Calculated properties

When orthorhombic Pca2_1 HfO2 with Y and Ge on 12.5% and 6.25% of the cation sites and compensating V_O on 3.12% of the O sites (stress-free, one quasi-random Hf26Y4Ge2O62 cell, single domain, axis 1 the long one and 3 along the polarization as counted from fluorite) is calculated with LDA (remark: not checked against measurements), the d31 is -0.2 pm/V, the d32 is -1.0 pm/V, the d15 is 1.4 pm/V and the d24 is 10.9 pm/V.

We ran LAK on r2SCAN geometries on an O atom (bonded to 2 Ga and 1 Zn at 1.83 to 1.88 Å) in amorphous Ga-Zn-O with Ga:Zn = 1:2 (defect-free, quenched sample 5) (remark: such values missed their lab check; a learned potential made the glass) and found that its ¹⁷O quadrupole coupling constant (C_Q) is 5.31 MHz.